Simulation summary

When an O-site vacancy at the (100)-plane 180° domain wall in Pca2₁ orthorhombic HfO2 (with the tetragonal pattern reversed and the polar layers in register, charge +2, defect at (0.25, 0.25, 0.25) of the non-polar parent's cell, 4-fold O site, one defect per 51 Å² of wall) is calculated with LDA on r2SCAN+rVV10 geometries (remark: not checked against measurements; uncorrected for its images' field, which can attract the wall), the size of its energy difference between the two domains is 0.002 eV.